Computed values

Q: What does r²SCAN+rVV10 give for the YMg (110)/CaF<sub>2</sub> (110) interface?
A: The shortest distance across is 2.38 Å and the interface dipole is 2.90 eV.

Task: estimate the r²SCAN+rVV10 with HSE06 band edges result for a rhombohedral Al<sub>2</sub>O<sub>3</sub> (0001)/Na<sub>2</sub>Se (111) heterostructure.
Answer: valence offset (film less substrate) -0.655 eV and conduction offset (film less substrate) 4.59 eV

Q: What does derived from HSE06 and from an estimate of the branch point (r²SCAN) give for forsterite (Mg<sub>2</sub>SiO<sub>4</sub>)?
A: The shifted height of the branch point above the conduction-band bottom is -2.016 eV.

Q: What does r²SCAN+rVV10 with HSE06 band edges give for the NdCd (111)/TiS<sub>2</sub> (0001) interface (remark: this method failed a lab check: a barrier's change between two metals on one substrate; 4f levels left out)?
A: The electron barrier is 0.255 eV and the hole barrier is 0.360 eV.

Q: What does r²SCAN+rVV10 give for the CuGaS<sub>2</sub> (110)/Mg<sub>3</sub>Nb<sub>6</sub>O<sub>11</sub> (11-20) interface?
A: The work of separation is 1.17 J/m², the shortest distance across is 1.89 Å and the interface dipole is 1.61 eV.

Task: estimate the HSE06 with r²SCAN's spin-orbit shift result for ZrSeS/W<sub>0.5</sub>Mo<sub>0.5</sub>S<sub>2</sub> bilayer.
Answer: computed lower sheet's gap 2.05 eV and computed upper sheet's gap 1.38 eV

Task: estimate the r²SCAN+rVV10 with HSE06 band edges result for a CaBr<sub>2</sub> (100)/BAs (100) heterostructure.
Answer: valence offset (film less substrate) -2.92 eV and conduction offset (film less substrate) 1.21 eV

Task: estimate the r²SCAN+rVV10 result for the V (110)/BaZrO<sub>3</sub> (110) interface, lattice match 2.
Answer: shortest distance across 1.93 Å and interface dipole 2.24 eV

Q: What does r2SCAN meta-GGA give for the Cr<sub>3</sub>Al–amorphous Al<sub>2</sub>O<sub>3</sub> interface (remark: a learned potential made the glass)?
A: The work function of the parted electrode is 4.17 eV and the unrelaxed work of separation is 1.80 J/m².

Q: What does r2SCAN meta-GGA give for Pb3Al on amorphous HfO2 (remark: a learned potential made the glass)?
A: The work function of the parted electrode is 3.99 eV and the unrelaxed work of separation is 0.838 J/m².

Task: estimate the a dielectric-dependent hybrid+SOC result for the SrGeO<sub>3</sub>/SrTiO<sub>3</sub> heterojunction grown on SrTiO<sub>3</sub>(001) (remark: this method failed a lab check: barrier for electrons).
Answer: electron barrier from the first layer into the second 1.38 eV

Task: estimate the r²SCAN+rVV10 with HSE06 band edges result for a rhombohedral InSe (0001)/tetragonal PbTiO<sub>3</sub> (100) heterostructure.
Answer: valence offset (film less substrate) 0.458 eV and conduction offset (film less substrate) -1.28 eV